Computed values

compound, symmetry, case, theory, remark, result
polar orthorhombic (Pca21) HfO2 with Sc on 12.5% of the cation sites and W on 6.25% of the cation sites, -, "stress-free, one Hf26Sc4W2O64 SQS, monodomain, 1 = long axis, 3 = polarization direction with fluorite as the nonpolar reference", r²SCAN+rVV10, not checked against measurements, elastic constant C11 350 GPa; elastic constant C22 386 GPa; elastic constant C33 387 GPa; elastic constant C23 122 GPa; elastic constant C13 96 GPa; elastic constant C12 128 GPa
aqueous [WOF5]⁻ + H⁺ + e⁻ → [WF5(OH)]⁻, -, -, LC-ωPBE-D3(BJ)/SMD//B3LYP-D4 with no outer waters, the same calculation in ωB97M-V/SMD missed its lab check; the method's mean absolute error on like measurements is 0.44 V, standard reduction potential vs SHE -0.36 V
"substrate-free ZrO2 film 6 cation layers thick, cut parallel to the (101) plane of the tetragonal P42/nmc crystal", -, "indexed on a 3.6 × 3.6 × 5.2 Å cell, with 2 H2O taken up on each face, doped with 1 Al for Zr and 1 interstitial H per 45 Å² cell, dopants in the outermost cation layer", LDA on r²SCAN+rVV10 geometries, the same calculation in r2SCAN+rVV10 missed its lab check; the doped film is only metastable with the dopants in the middle, segregation energy from the film's middle (negative if favorable) -2.082 eV per Al
"bare buckled-dimer Si(100), p(2×2) cell, following fluorine adsorption to 13.5 × 10¹⁴ cm⁻²", -, 1.18 nm² supercell, HSE06//r²SCAN+rVV10, "a rebuilt layer, which a real surface needn't reach; r2SCAN+rVV10 missed its lab check on level shifts", shift of the vacuum level from the unmodified surface (against the potential deep in the slab) 1.22 eV
P63mc 4H-SiC with 0.781% substitution of C by Te (3.8×10²⁰ cm⁻³), -, "neutral dopants in a periodic supercell, hexagonal site with 4 Si neighbours, lattice fixed at the undoped host's r2SCAN values, site symmetry m, without spin-orbit coupling", LAK on r²SCAN geometries, "not checked against measurements; another form is close in energy, and other methods may prefer it", shift on doping of the lowest level into which the valence band edge splits -0.144 eV; spectral weight of the lowest level into which the valence band edge splits 7 %; shift on doping of the second-lowest level into which the valence band edge splits -0.080 eV; spectral weight of the second-lowest level into which the valence band edge splits 29 %; shift on doping of the third-lowest level into which the valence band edge splits 0.058 eV; spectral weight of the third-lowest level into which the valence band edge splits 40 %
"hydroxylated β-Ga2O3 substrate, (010) face, OH site density 5.8 nm^-2 (terminal) and 5.8 nm^-2 (bridging)", -, "reaction OH* + H2O2 → OOH* + H2O (surface group's replacement), 1.37 nm² supercell", transition-state theory on r²SCAN+rVV10, not checked against measurements; the products lie above the transition state, "log10 of the rate constant of crossing the barrier in s⁻¹ (from the adsorbed state, 100 °C) 8.3; log10 of the rate constant of crossing the barrier in s⁻¹ (from the adsorbed state, 200 °C) 9.2; log10 of the rate constant of crossing the barrier in s⁻¹ (from the adsorbed state, 300 °C) 9.8; log10 of the rate constant of crossing the barrier in s⁻¹ (from the adsorbed state, 400 °C) 10.2"
decomposition of HCHO* into CH2* and O* over Ir(111) with MeCp preadsorbed at 1.9 × 10¹⁴ cm⁻², -, supercell area of 1.61 nm², rev-vdW-DF2, this method missed its lab check on clean surfaces' barriers; any barrier to entering the layer is left out, energy of the transition state relative to the gas-phase reactant -0.01 eV
diamond-cubic Ge, Fd-3m, "Cu on Ge's site, at the measured lattice, charge -2, spin 1/2, about Cs symmetry, nucleus: Cu with 4 Ge at 2.30 to 2.35 Å, part of the defect, 2.35 Å from the atom with the most spin", r²SCAN on HSE06 geometries, "transition-metal guests' couplings missed their lab check; probably depends on the cell's size; sensitive to the k-mesh; rough, as it's sensitive to the k-mesh; the orbital term is left out, and may be large", axial ⁶³Cu hyperfine coupling b (A∥ = a + 2b) 49.1 MHz
AlCl3 on Al/Sc-terminated Al3Sc(111) with preadsorbed Cp (3.0 nm⁻²), -, supercell area of 2.03 nm², RPBE//rev-vdW-DF2, the same calculation in rev-vdW-DF2 missed its lab check on clean surfaces; the surface itself rearranges; may include a further rebuilding of the surface; the clean surface's cell may differ in width, change in adsorption energy from the clean surface (positive if weaker) 0.77 eV
clean InP(110), -, "reaction ZnEt2 → ZnEt* + Et* (dissociative adsorption), 1.47 nm² supercell", transition-state theory on HSE06-D3(BJ)//r²SCAN+rVV10, r2SCAN+rVV10 missed its lab check on barriers, "log10 of the rate constant of crossing the barrier in s⁻¹ (from the adsorbed state, 100 °C) 8.5; log10 of the rate constant of crossing the barrier in s⁻¹ (from the adsorbed state, 200 °C) 9.3; log10 of the rate constant of crossing the barrier in s⁻¹ (from the adsorbed state, 300 °C) 9.8; log10 of the rate constant of crossing the barrier in s⁻¹ (from the adsorbed state, 400 °C) 10.1"
gas-phase insertion pathway from WF6 + GeH2 to W(GeH2F)F5, -, -, CCSD(T)//ωB97X-D3(BJ), "the same calculation in ωB97M-V missed its lab check on activation energies; its basis overbinds saddles with such heavy atoms, so the barrier is probably too low", "transition-state enthalpy at 298 K (relative to the separated reactants, singlet path, step 1 of 2) 19.6 kJ/mol"
β-silicon nitride, P63/m, "(C_Si + Ti_Si) complex, charge state 0", r²SCAN, -, Bader charge of Si (mean over 2 atoms 3.2 Å from the defect's centre) 3.07 e; Bader charge of N (one atom 3.3 Å from the defect's centre) -2.29 e; Bader charge of Si (one atom 3.4 Å from the defect's centre) 3.09 e; Bader charge of Si (mean over 2 atoms 4.1 Å from the defect's centre) 3.08 e
interstitial H in the near-interface region of the Al2O3/In-terminated InAs(001) system, -, "0.1 Å into the amorphous Al2O3 from interface 2, the lower cation-terminated (001) face of InAs against Al2O3, bonded to 1 O at charge +1, bonded to 1 O at charge -1", HISS, "one site in one model; one charge is only metastable; includes a wider rearrangement of the stack; the H stays a proton, with its electrons on the stack's own atoms; a charge may be bound only by the small cell; an unsure charge correction; the same calculation in HSE06 missed its lab check", transition level above valence band of InAs (+1/0) 0.95 eV; transition level above valence band of InAs (0/-1) 0.91 eV
the gas-phase oxidative addition Rh(CH2CHCH2)(CO)2 + CH4 → RhH(CH2CHCH2)(CH3)(CO)2, -, -, ωB97M-V//ωB97X-D3(BJ), -, Eckart tunneling factor at the highest transition state (100 °C) 1.7; Eckart tunneling factor at the highest transition state (200 °C) 1.4; Eckart tunneling factor at the highest transition state (300 °C) 1.3; Eckart tunneling factor at the highest transition state (400 °C) 1.2
"antipolar orthorhombic (Pbca) HfO2 doped with 6.25 cat.% La, charge-compensated by oxygen vacancies on 1.56% of the O sites", -, "-1% biaxial strain relative to the polar phase's (001) plane, lowest-energy orientation for this phase, one Hf30La2O63 SQS cell", DFT-LDA, not checked against measurements, calculated band gap (counting any defect levels) 3.58 eV
alpha-quartz germanium dioxide, P3121, "(Si_Ge + Y_Ge) complex, charge -1, C1 symmetry, local vibrational mode: the highest of 7, mainly a stretch of O-Si", HSE06 at r²SCAN's lattice, "its lab check passed, but had no case like this; the structure may be metastable in r2SCAN", harmonic wavenumber 1073 cm-1